Calculated properties

- Sc<sub>2</sub>TiSiO<sub>7</sub> (Cm, #8): PBEsol bulk modulus B<sub>0</sub> 146 GPa